{"compound": "BaCdAs2O7", "space_group": "P-1", "method": "G0W0@r2SCAN", "computed band gap by G0W0 [eV]": 5.56}
{"compound": "cubic calcium metatantalate", "measured": "CaTa2O6 (phase not stated): band gap 4.0 eV", "method": "G0W0@r2SCAN", "computed band gap by G0W0 [eV]": 4.34}